First-principles data

ScCu2GaO4 (P-3m1), (11-20) surface, 7.7 Å film
functional: LDA
electron affinity: 3.85 eV

CoHfNi3Si4Zr (P2, #3)
functional: PBE
remark: doubtful: it includes the strain energy of another functional's geometry
energy of mixing from Co4HfZrSi4 and Ni4HfZrSi4 in the Cmmm structure: 6.756 meV/atom